Calculated properties

Crystal; Space group; Theory; Remark; Formation enthalpy [eV/atom]
WTiC2; Pmm2; PBEsol; -; -0.15
Bi2MnAlO6; Amm2; PBE; doubtful: it includes the strain energy of another functional's geometry; -1.70